First-principles data

Q: What does LDA give for VO (vanadium monoxide) (space group P4/nmm) (+2.25% shear deformation between [100] and [001])?
A: The density of states within about 0.2 eV of the Fermi level is 0.664 states/eV per atom, the mean Fermi velocity is 3.705 10⁵ m/s, the energy relative to the unstrained cell is -0.360 meV/atom and the shear stress is -0.307 GPa.

Task: estimate the PBEsol result for InZn5Rh4La2 (space group Cmmm).
Answer: transverse speed of sound in a polycrystal 2.122 km/s and elastic Debye temperature 272.5 K

Q: What does r2SCAN give for Ga2Zn2CaBa (space group P-3m1)?
A: The formation energy is -0.45 eV per atom.

Task: estimate the LDA result for Y4Te3S4 (space group C2/m).
Answer: volume 25.8 Å³ per atom

Q: What does SCAN+rVV10 give for Ca2Ba2Li4SbAs3 (space group Cm) (remark: doubtful: it includes the strain energy of another functional's geometry)?
A: The formation energy is -1.14 eV per atom.

Q: What does optPBE-vdW give for Pd3CaB (space group P4mm) (remark: without LO-TO splitting)?
A: The highest zone-center phonon frequency is 507 cm⁻¹.

Q: What does rVV10 give for Nb2TiPtS8 (space group P3m1) (biaxially strained by +2.4% in the (0001) plane, cell otherwise fixed) (remark: without LO-TO splitting)?
A: The highest zone-center phonon frequency is 354 cm⁻¹.

Task: estimate the optB88-vdW result for Sn5S4Te (space group C2/m).
Answer: calculated band gap 0.00 eV